Relaxed structures from a DFT study of these cases:
- cleavage on the (10-10) plane of SiO2 (P3121); α-quartz structure
- the (10-10) surface of SiO2 (P3121); α-quartz structure, a corrugated cut whose sides interlock by 1.15 Å, with O outermost on both sides

They can include metastable forms, forms that only their symmetry keeps from distorting, and reference structures, such as a clean host or a free molecule. Many lattices were held, and may come from another functional. Learned potentials proposed many of the starting structures, and made any amorphous part.

A slab (24 O and 12 Si atoms), relaxed in r2SCAN with the first 9 atoms held:
36
Lattice="4.9146 0 0 0 5.412 0 0 0 30.9" pbc="T T F"
Si 2.613 1.804 13.613
O 1.678 2.975 14.22
O 3.55 1.171 14.762
O 4.602 4.241 15.37
Si 1.151 3.608 15.607
Si 3.608 0 15.875
O 2.144 4.779 16.112
O 1.093 2.437 16.72
O 4.135 0.633 17.262
O 1.965 5.259 7.037
Si 2.398 1.012 7.892
O 1.41 2.184 8.432
O 3.856 1.17 8.54
Si 0.114 1.907 9.37
O 4.358 3.223 10.028
O 0.723 0.979 10.545
O 2.193 4.314 11.15
Si 3.637 3.637 11.415
Si 1.082 5.358 11.721
O 4.623 4.654 12.177
O 3.481 2.344 12.372
O 1.642 0.648 13.05
Si 0.223 1.737 17.883
O 4.299 2.915 18.619
O 1.219 0.952 18.881
O 2.521 4.333 20.016
Si 3.918 3.516 20.072
Si 1.376 0.057 20.215
O 0.062 4.618 20.571
O 3.911 2.227 21.066
O 1.621 1.102 21.433
Si 2.921 1.672 22.233
O 3.382 0.305 23.03
O 2.712 3.02 23.139
Si 2.412 4.536 23.635
O 1.195 4.861 24.471

A slab (24 O and 12 Si atoms), relaxed in r2SCAN with the first 10 atoms held:
36
Lattice="4.9146 0 0 0 5.412 0 0 0 29.3" pbc="T T F"
Si 2.613 1.804 12.5
O 1.678 2.975 13.107
O 3.55 1.171 13.649
O 4.602 4.241 14.256
Si 1.151 3.608 14.493
Si 3.608 0 14.762
O 2.144 4.779 14.999
O 1.093 2.437 15.607
O 4.135 0.633 16.149
Si 0.155 1.804 16.756
O 1.935 5.175 6.037
Si 2.385 0.972 6.819
O 1.403 2.17 7.314
O 3.85 1.16 7.436
Si 0.11 1.904 8.257
O 4.354 3.221 8.911
O 0.722 0.984 9.438
O 2.196 4.32 10.036
Si 3.637 3.636 10.3
Si 1.083 5.358 10.609
O 4.626 4.649 11.063
O 3.478 2.344 11.256
O 1.641 0.647 11.94
O 4.2 2.999 17.425
O 1.128 1.074 17.82
Si 3.829 3.574 18.897
O 2.449 4.414 18.865
Si 1.291 0.119 19.107
O 4.907 4.641 19.428
O 3.802 2.254 19.855
O 1.537 1.118 20.366
Si 2.876 1.714 21.083
O 3.381 0.36 21.877
O 2.724 3.074 21.982
Si 2.421 4.587 22.489
O 1.21 4.897 23.34

A slab (24 O and 12 Si atoms), relaxed in r2SCAN with the first 10 atoms held:
36
Lattice="4.9146 0 0 0 5.412 0 0 0 28.9" pbc="T T F"
O 4.602 4.779 12.399
O 3.55 2.437 13.006
O 1.678 0.633 13.548
Si 2.613 1.804 14.155
O 1.678 2.975 14.762
O 3.55 1.171 15.305
O 4.602 4.241 15.912
Si 1.151 3.608 16.149
Si 3.608 0 16.418
O 2.144 4.779 16.655
O 2.139 2.24 6.603
O 0.259 4.526 7.037
O 3.49 1.75 7.134
Si 1.533 3.573 7.564
Si 3.991 0.15 7.653
O 2.704 4.643 7.803
O 1.178 2.858 8.959
O 4.598 0.66 9.061
Si 0.272 1.919 9.898
O 4.056 2.894 10.514
O 1.13 1.238 11.086
O 2.146 4.267 11.645
Si 3.597 3.604 11.89
Si 1.149 0.022 12.157
O 1.093 2.437 17.262
O 4.135 0.634 17.804
Si 0.163 1.798 18.413
O 4.155 2.964 19.045
O 1.1 1.157 19.556
O 2.17 4.238 20.156
Si 3.623 3.596 20.429
Si 1.181 5.406 20.672
O 4.629 4.769 20.935
O 3.513 2.457 21.57
O 1.748 0.617 22.054
Si 2.917 1.522 22.794

A slab (24 O and 12 Si atoms), relaxed in r2SCAN with the first 9 atoms held:
36
Lattice="4.9146 0 0 0 5.412 0 0 0 30.7" pbc="T T F"
O 1.678 0.633 13.548
Si 2.613 1.804 14.155
O 1.678 2.975 14.762
O 3.55 1.171 15.305
O 4.602 4.241 15.912
Si 1.151 3.608 16.149
Si 3.608 0 16.418
O 2.144 4.779 16.655
O 1.093 2.437 17.262
O 0.694 3.928 5.998
Si 1.979 4.193 6.75
O 2.436 0.261 7.192
O 2.931 3.004 7.331
Si 2.522 1.61 8.09
O 1.109 2.027 8.766
O 3.599 1.196 9.235
Si 0.001 1.837 9.909
O 4.395 3.221 10.586
O 0.707 0.943 11.045
O 2.195 4.286 11.674
Si 3.649 3.637 11.961
Si 1.09 5.343 12.231
O 4.627 4.664 12.72
O 3.5 2.356 12.933
O 4.132 0.634 17.805
Si 0.201 1.76 18.42
O 4.225 2.905 19.133
O 1.186 1.056 19.485
O 2.189 4.131 20.235
Si 3.68 3.566 20.496
Si 1.233 5.366 20.664
O 4.637 4.819 20.923
O 3.672 2.47 21.674
O 1.844 0.647 21.982
Si 3.204 1.245 22.611
O 3.946 0.742 23.817

A slab (24 O and 12 Si atoms), relaxed in r2SCAN with the first 10 atoms held:
36
Lattice="4.9146 0 0 0 5.412 0 0 0 29.3" pbc="T T F"
Si 2.613 1.804 12.5
O 1.678 2.975 13.107
O 3.55 1.171 13.649
O 4.602 4.241 14.256
Si 1.151 3.608 14.493
Si 3.608 0 14.762
O 2.144 4.779 14.999
O 1.093 2.437 15.607
O 4.135 0.633 16.149
Si 0.155 1.804 16.756
O 1.93 5.167 6.053
Si 2.386 0.971 6.821
O 1.407 2.171 7.312
O 3.855 1.163 7.427
Si 0.112 1.906 8.254
O 4.354 3.221 8.91
O 0.722 0.984 9.435
O 2.194 4.318 10.034
Si 3.636 3.636 10.299
Si 1.083 5.358 10.607
O 4.625 4.65 11.06
O 3.478 2.344 11.256
O 1.642 0.648 11.938
O 4.099 2.956 17.326
O 1.026 1.264 17.996
O 2.171 4.369 18.196
Si 3.543 3.663 18.654
Si 1.183 5.386 18.955
O 4.656 4.705 19.22
O 3.181 2.635 19.834
O 1.902 0.391 20.342
Si 2.572 1.702 21.006
O 1.401 2.438 21.839
O 3.868 1.429 21.945
Si 4.847 2.625 22.447
O 4.391 3.833 23.227

A slab (24 O and 12 Si atoms), relaxed in r2SCAN with the first 9 atoms held:
36
Lattice="4.9146 0 0 0 5.412 0 0 0 30.7" pbc="T T F"
O 1.678 0.633 13.548
Si 2.613 1.804 14.155
O 1.678 2.975 14.762
O 3.55 1.171 15.305
O 4.602 4.241 15.912
Si 1.151 3.608 16.149
Si 3.608 0 16.418
O 2.144 4.779 16.655
O 1.093 2.437 17.262
O 0.715 3.937 5.957
Si 1.985 4.21 6.732
O 2.417 0.283 7.186
O 2.945 3.024 7.307
Si 2.546 1.634 8.079
O 1.156 2.072 8.789
O 3.649 1.202 9.189
Si 0.025 1.85 9.906
O 4.388 3.219 10.585
O 0.718 0.945 11.04
O 2.191 4.282 11.673
Si 3.647 3.637 11.962
Si 1.091 5.344 12.23
O 4.623 4.671 12.712
O 3.501 2.356 12.933
O 4.157 0.622 17.806
Si 0.009 1.93 18.352
O 3.837 3.124 18.588
O 0.706 1.593 19.767
O 1.75 4.278 19.902
Si 3.2 3.555 20.002
O 4.159 4.611 20.756
O 2.991 2.183 20.88
Si 1.449 1.78 21.205
Si 0.775 4.465 21.215
O 1.252 0.387 22.006
O 0.877 3.063 22.042

A slab (48 O and 24 Si atoms), relaxed in r2SCAN with the first 18 atoms held:
72
Lattice="4.9146 -5.412 0 4.9146 5.412 0 0 0 30.7" pbc="T T F"
O 1.678 0.633 13.548
O 6.592 0.633 13.548
Si 2.613 1.804 14.155
Si 7.527 1.804 14.155
O 6.592 -2.437 14.762
O 6.592 2.975 14.762
O 3.55 1.171 15.305
O 8.464 1.171 15.305
O 4.602 -1.171 15.912
O 4.602 4.241 15.912
Si 6.066 -1.804 16.149
Si 6.066 3.608 16.149
Si 3.608 0 16.418
Si 8.523 0 16.418
O 2.144 -0.633 16.655
O 7.059 -0.633 16.655
O 6.007 -2.975 17.262
O 6.007 2.437 17.262
O 5.653 -1.473 5.928
O 5.653 3.939 5.928
Si 1.993 -1.201 6.729
Si 6.908 -1.201 6.729
O 2.416 0.283 7.19
O 7.331 0.283 7.19
O 2.948 -2.387 7.31
O 2.948 3.025 7.31
Si 2.547 1.635 8.084
Si 7.461 1.635 8.084
O 6.071 -3.336 8.789
O 6.071 2.076 8.789
O 3.652 1.202 9.19
O 8.566 1.202 9.19
Si 4.942 -3.559 9.91
Si 4.942 1.853 9.91
O 4.387 -2.191 10.584
O 4.387 3.221 10.584
O 5.636 -4.466 11.04
O 5.636 0.946 11.04
O 2.189 -1.13 11.672
O 7.104 -1.13 11.672
Si 3.645 -1.775 11.963
Si 3.645 3.637 11.963
Si 1.091 -0.067 12.232
Si 6.006 -0.067 12.232
O 4.622 -0.739 12.71
O 4.622 4.673 12.71
O 3.5 -3.057 12.93
O 3.5 2.355 12.93
O 4.158 0.623 17.804
O 9.073 0.623 17.804
Si 4.924 -3.482 18.354
Si 4.924 1.93 18.354
O 3.836 -2.289 18.586
O 3.836 3.123 18.586
O 5.621 -3.822 19.766
O 5.621 1.59 19.766
O 1.749 -1.136 19.901
O 6.664 -1.136 19.901
Si 3.2 -1.859 20.002
Si 8.114 -1.859 20.002
O 4.159 -0.803 20.753
O 9.074 -0.803 20.753
O 2.991 -3.231 20.879
O 2.991 2.181 20.879
Si 6.364 -3.635 21.205
Si 5.69 -0.949 21.214
Si 6.364 1.777 21.205
Si 5.69 4.463 21.214
O 5.791 -2.352 22.04
O 1.253 0.384 22.004
O 6.167 0.384 22.004
O 5.791 3.06 22.04

A slab (48 O and 24 Si atoms), relaxed in r2SCAN with the first 18 atoms held:
72
Lattice="4.9146 -5.412 0 4.9146 5.412 0 0 0 30.7" pbc="T T F"
O 1.678 0.633 13.548
O 6.592 0.633 13.548
Si 2.613 1.804 14.155
Si 7.527 1.804 14.155
O 6.592 -2.437 14.762
O 6.592 2.975 14.762
O 3.55 1.171 15.305
O 8.464 1.171 15.305
O 4.602 -1.171 15.912
O 4.602 4.241 15.912
Si 6.066 -1.804 16.149
Si 6.066 3.608 16.149
Si 3.608 0 16.418
Si 8.523 0 16.418
O 2.144 -0.633 16.655
O 7.059 -0.633 16.655
O 6.007 -2.975 17.262
O 6.007 2.437 17.262
O 5.092 -1.099 6.075
O 7.133 0.404 7.119
Si 6.312 -1.002 7.211
O 2.904 0.299 7.19
O 7.326 -2.304 7.306
Si 3.923 -0.999 7.264
O 3.123 -2.414 7.383
Si 2.47 1.634 8.078
Si 7.397 1.681 8.11
O 5.144 -0.87 8.402
O 5.882 -3.824 8.669
O 6.006 2.225 8.739
O 8.369 1.075 9.265
O 3.529 1.519 9.295
Si 4.835 -3.771 9.903
Si 4.942 1.99 9.927
O 4.368 -2.358 10.57
O 4.507 3.363 10.666
O 5.646 1.027 11.013
O 5.559 -4.599 11.063
O 7.166 -1.045 11.64
O 2.214 -1.172 11.699
Si 3.677 -1.829 11.935
Si 3.668 3.683 12.012
Si 6.029 -0.018 12.184
Si 1.095 -0.136 12.276
O 4.665 -0.756 12.606
O 3.463 2.354 12.903
O 4.648 4.633 12.86
O 3.537 -3.063 12.962
O 4.157 0.621 17.805
O 9.072 0.619 17.807
Si 4.924 -3.485 18.352
Si 4.924 1.928 18.352
O 3.836 -2.292 18.587
O 3.836 3.12 18.588
O 5.62 -3.825 19.765
O 5.62 1.587 19.765
O 1.748 -1.141 19.901
O 6.663 -1.141 19.901
Si 3.199 -1.864 20.002
Si 8.113 -1.863 20.002
O 4.157 -0.809 20.756
O 9.072 -0.808 20.757
O 2.991 -3.237 20.879
O 2.991 2.176 20.879
Si 6.363 -3.639 21.203
Si 5.689 -0.954 21.214
Si 6.363 1.773 21.203
Si 5.689 4.458 21.214
O 5.791 -2.357 22.041
O 1.252 0.38 22.004
O 6.166 0.38 22.004
O 5.791 3.056 22.041

A slab (48 O and 24 Si atoms), relaxed in r2SCAN with the first 18 atoms held:
72
Lattice="0 5.412 0 -9.8292 0 0 0 0 30.7" pbc="T T F"
O -8.151 0.633 13.548
O -3.237 0.633 13.548
Si -7.217 1.804 14.155
Si -2.302 1.804 14.155
O -8.151 2.975 14.762
O -3.237 2.975 14.762
O -6.279 1.171 15.305
O -1.365 1.171 15.305
O -5.228 4.241 15.912
O -0.313 4.241 15.912
Si -8.678 3.608 16.149
Si -3.764 3.608 16.149
Si -6.221 0 16.418
Si -1.306 0 16.418
O -7.685 4.779 16.655
O -2.77 4.779 16.655
O -8.737 2.437 17.262
O -3.822 2.437 17.262
O -4.691 4.562 5.947
O -6.712 3.03 6.995
O -6.957 0.297 7.146
Si -5.914 4.442 7.076
O -2.506 3.262 7.167
Si -3.546 4.532 7.161
O -2.799 0.555 7.275
Si -6.931 1.733 7.962
Si -2.33 1.893 8.077
O -4.762 4.376 8.282
O -0.842 1.522 8.608
O -5.663 1.488 8.909
O -8.23 2.116 8.855
O -3.196 2.233 9.389
Si -9.572 1.912 9.745
Si -4.638 1.962 10.038
O -0.443 3.158 10.541
O -5.332 3.24 10.719
O -9.128 0.877 10.915
O -4.356 0.821 11.119
O -2.654 4.29 11.661
O -7.537 4.354 11.664
Si -1.208 3.594 11.917
Si -6.133 3.65 12.043
Si -8.699 5.368 12.185
Si -3.805 5.275 12.274
O -0.218 4.625 12.655
O -6.355 2.327 12.922
O -1.405 2.342 12.92
O -5.126 4.572 12.882
O -5.673 0.622 17.806
O -0.758 0.622 17.806
Si -9.821 1.929 18.352
Si -4.906 1.93 18.352
O -5.993 3.124 18.588
O -1.078 3.124 18.588
O -9.124 1.592 19.767
O -4.21 1.593 19.767
O -8.08 4.277 19.902
O -3.166 4.277 19.902
Si -6.63 3.554 20.002
Si -1.715 3.554 20.002
O -5.671 4.61 20.756
O -0.757 4.61 20.755
O -6.839 2.182 20.88
O -1.924 2.182 20.88
Si -8.381 1.78 21.205
Si -3.467 1.78 21.205
Si -9.055 4.465 21.214
Si -4.14 4.465 21.214
O -8.578 0.386 22.005
O -3.664 0.386 22.005
O -8.953 3.062 22.042
O -4.039 3.062 22.041
